Substitutional Zr on the Nb site in PtNb2Te6 (#12) (1 of 10 replaced) was studied in HSE06, where its density of electronic states g(E) within roughly 0.4 eV on either side of the Fermi level equals 0.228 states/eV per atom.
Within r²SCAN, substitutional Y on the Sr site (9-fold site) in Sr5Ag2Zn (#69) (1 of 20 replaced) is found to have a density of electronic states g(E) within roughly 0.4 eV on either side of the Fermi level of 0.790 states/eV per atom.
Within LDA, substitutional Be on the Pt site in L12 Pt3Sn (#221) (doped with 16.7% beryllium) is found to have a density of electronic states g(E) within roughly 0.4 eV on either side of the Fermi level of 0.481 states/eV per atom.
The (001) face of NbRhNi2 (#59) (4.6 Å thin film) was studied in r²SCAN, where its electron work function equals 4.42 eV.
Within r²SCAN, the (100) face of MoRh2Cu (#139) (5.8 Å thin film) is found to have a specific surface energy of 2.72 J m⁻².
Substitutional Mg on the In site in LaNiIn (#157) (1 of 9 replaced) was studied in r²SCAN, where its energy of substitution equals 0.77 eV.
The (110) surface of Fe3PtPd2 (Pmmm) (8.7 Å film) was studied in r²SCAN, where its theoretical VBM–CBM gap equals 0.00 eV.
Ti2C (P-62m) was studied in HSE06 (remark: doubtful: it includes the strain energy of another functional's geometry), where its ΔH_f equals -0.45 eV/atom.
Within r²SCAN, the (110) face of Ti2NbCN2 (#107) (10.7 Å thin film) is found to have an electron work function of 3.08 eV.
The (110) face of half-Heusler NaCdAs (18.4 Å thin film) was studied in r²SCAN, where its electron affinity equals 3.40 eV.
A neutral missing Al atom in Y6Al2N (#225) (36 atoms per supercell) was studied in HSE06, where its density of electronic states g(E) within roughly 0.4 eV on either side of the Fermi level equals 0.700 states/eV per atom.
Substitutional O on the S site in TaS2 (#166) (doped with 12.5% oxygen) was studied in TM, where its density of electronic states g(E) within roughly 0.4 eV on either side of the Fermi level equals 0.461 states/eV per atom.